First-principles data

Ta2O5 in non-crystalline form, reaction Ta-O + HF → Ta-F + H-O of one molecule with one Ta-O bond, attack on the Ta of an TaO5 unit at one 2.01 Å bond chosen for a low saddle point, leaving O shared by 3 Ta at 100° and 141° to that bond by PBE0-D3(BJ) on r2SCAN+rVV10 geometries (remark: the same calculation in r2SCAN+rVV10 missed its lab check on reaction energies; a learned potential made the glass; the search is unsure in glasses with a metal; the attacked bond doesn't fully break) => reaction energy (from the free gas and the empty glass, negative if favourable) -0.46 eV
CHC adsorbed on the Al-terminated Al3Ti(110) surface by rev-vdW-DF2 => shortest bond from adsorbate C to surface Al 2.00 Å, shortest bond from adsorbate C to surface Ti 2.08 Å, C-C bond length within the adsorbate 1.46 Å, C-H bond length within the adsorbate 1.10 Å
amorphous In-Ga-Zn-O (In:Ga:Zn = 1:3:6), Zn atom (bonded to 3 O at 1.83 to 2.01 Å), defect-free, melt-quenched sample 1 by LAK on r2SCAN geometries (remark: such values missed their lab check; a learned potential made the glass) => quadrupole coupling C_Q of ⁶⁷Zn 56.5 MHz
dissociative electron attachment to gas-phase Co(CO)2(NO)(NH3) producing Co(CO)2(NH3)⁻ and NO by r2SCAN-D4//ωB97X-D3(BJ) (remark: not checked against measurements; the double hybrid and the other functionals disagree) => thermochemical threshold energy at 0 K 1.67 eV
COH/Mo(321) adsorption system by rev-vdW-DF2 (remark: this method missed its lab check) => formation energy (against CH4(g), H2O(g) and H2(g)) 0.94 eV
cleavage of the Ru(CO)3–H bond in gas-phase RuH(CO)3 by B2GP-PLYP-D3(BJ)//ωB97X-D3(BJ) (remark: not checked against measurements) => bond dissociation energy at 0 K 2.32 eV
α-cristobalite SiO2(101) with 4.9 single silanols per nm², N atom (in C6H16MoN3; bonded to 2 C and Mo) of the adsorbed product of the step O-Mo(NtBu)2(NMe2)* → O-Mo(NtBu)(NMe2)(NH)* + Me2C=CH2 (earlier: Mo(NtBu)2(NMe2)2 binds at O-H and loses NMe2 as HNMe2), coverage 0.61 per nm² by HSE06 ΔSCF on r2SCAN+rVV10 geometries (remark: its lab check passed, but had no case like this; the product may have lower forms) => core-level N 1s binding energy (from the vacuum level of the adsorbate-free surface, calibrated to one measured line) 404.17 eV
indium gallium oxide (amorphous, 1 In per 5 Ga), In atom (bonded to 6 O; 3.91 Å from the defect) at an O vacancy holding one H (charge +1; as H on metal; the missing O was bonded to 3 Ga; nearest metals Ga at 1.8 Å, Ga at 1.8 Å, Ga at 2.2 Å, Ga at 3.5 Å and Ga at 3.9 Å) by HSE06 on r2SCAN geometries (remark: such values missed their lab check, which had only other elements; a learned potential made the glass; the sign means little, as η is near 1) => quadrupole coupling C_Q of ¹¹⁵In 128 MHz